formula; symmetry; functional; result
Ir3InB; Pm-3m; r2SCAN; "electrons per atom (filled shells, B 2p) 2.6; band centre from the Fermi level (filled shells, B 2p) -6.07 eV"
tetragonal Sr3CaCl4F4; P4mm; r2SCAN; "energy above hull 8 meV/atom; cohesive energy 4.93 eV/atom; density 3.77 g/cm³"
Li2CrV3O8; C2/c; r2SCAN+U; energy of formation -2.5 eV per atom
orthorhombic copper palladium telluride (CuPd2Te2); Ibam; r2SCAN; "states at the Fermi level per eV per atom of its element (Cu 3d) 0.17; states at the Fermi level per eV per atom of its element (Pd 4d) 0.48; states at the Fermi level per eV per atom of its element (Te 5s) 0.032; states at the Fermi level per eV per atom of its element (Te 5p) 0.71"